DFT results

Task: estimate the PBE0@PBE result for the (010) Al3 As1 Sb2 surface [Imm2] (d_slab = 12.7 Å).
Answer: ionization potential 5.58 eV